DFT results

At the r2SCAN+rVV10//rev-vdW-DF2 level, the reaction Mo(NH)F6* + H* → Mo(NH)F5* + HF* on Mo/N-terminated β-Mo2N(001) (remark: this method puts whole depositions too far uphill; may include the slab's own magnetism) shows an energy of reaction with all species adsorbed separately of 0.13 eV.
At the rev-vdW-DF2 level, the elementary step CH3C(CH2)NCCHN* → CH3C(CH)NCCHN* + H* at the Al/Co-terminated (110) surface of CoAl (remark: not checked against measurements) shows an energy of reaction with all species adsorbed separately of -0.33 eV.
At the r2SCAN+rVV10//rev-vdW-DF2 level, the reaction CH* → C* + H* on Si-terminated TiSi(210) (axes b < c < a) (remark: not checked against measurements; the surface itself rearranges) shows an energy of reaction with all species adsorbed separately of 0.90 eV.
According to RPBE//rev-vdW-DF2, the reaction Ti(CH3)(Cp)* → Ti(Cp)* + CH3* on Si-terminated C54-TiSi2(111) (remark: this method puts whole depositions too far uphill) has an energy of reaction with all species adsorbed separately of -1.34 eV.
At the rev-vdW-DF2 level, ring opening of adsorbed cyclo[CCCH(O)CHCHCH] to CCHCHCHCH(C)O* on Ru(10-15) (remark: not checked against measurements) shows an energy of reaction with all species adsorbed separately of -0.41 eV.
According to optB88-vdW//r2SCAN+rVV10, the reaction N-H* + Hf(MeCp)2Me(OMe) → N-Hf(MeCp)2Me* + MeOH (Hf(MeCp)2Me(OMe) = methoxo(methyl)bis(methylcyclopentadienyl)hafnium) on amorphous Si3N4 with 4.3 NH2 and 4.3 NH per 100 Å² of surface (1.16 nm² cell) (remark: not checked against measurements; its edge-sharing tetrahedra may be unusually reactive; one patch of a glass that a learned potential made; the slab has a lower form) has an energy change of reaction from isolated reactants to adsorbed products of -0.61 eV, an overall energy change of reaction from isolated reactants to isolated products of -0.28 eV and a by-product desorption energy of 0.33 eV.
According to rev-vdW-DF2//r2SCAN+rVV10, the reaction O-H* + Ru(cymene)(chd) → O-Ru(cymene)(chd·H)* (Ru(cymene)(chd) = (1,3-cyclohexadiene)(p-cymene)ruthenium) on Cu2O(100) with a bridging OH density of 5.6 nm⁻², as a model of the native oxide on Cu (1.43 nm² cell) (remark: not checked against measurements) has an energy change of reaction from isolated reactants to adsorbed products of -0.17 eV.
According to rev-vdW-DF2//r2SCAN+rVV10, the reaction O-H* + Si(OH)(OtBu)3 → O-Si(OH)(OtBu)2* + tBuOH (Si(OH)(OtBu)3 = tris(tert-butoxy)(hydroxy)silane) on SiOCH, modeled as methylated amorphous SiO2 with 2.8 Si-CH3 and 1.4 OH per nm² (1.45 nm² cell) (remark: not checked against measurements; one patch of a glass that a learned potential made; the slab may have a lower form) has an energy change of reaction from isolated reactants to adsorbed products of -0.97 eV, an overall energy change of reaction from isolated reactants to isolated products of -0.49 eV, a reaction energy between isolated reactants and isolated products, surface annealed of -0.65 eV and a by-product desorption energy of 0.48 eV.